Simulation summary

HISS predicts that an O vacancy with added 2 H near the interface of SiO2 on relaxed Si0.5Ge0.5(001) (distance from interface 1 into the amorphous SiO2: 0.0 Å) (remark: one site in one model; shallow levels aren't counted) has a stable charge across the gap of Si0.5Ge0.5 of 0.00 e.